First-principles data

Within HSE06, Ag3Ba2NiSi2 in P3m1, no. 156 (external pressure of 4 GPa) is found to have a calculated band gap of 0.00 eV.
Within r2SCAN, AsIn4P3S8Se8 in C2, no. 5 is found to have a conduction-band effective mass of 1.21 mₑ.
FeGa3 in P4_2/mnm, no. 136 (uniaxially strained by +1.5% along [100]) was studied in HSE06, where its calculated band gap equals 0.93 eV.
Within optB88-vdW, PtRuY in Imma, no. 74 is found to have a D(E) averaged from about 0.2 eV below to about 0.2 eV above EF of 0.735 states/eV per atom.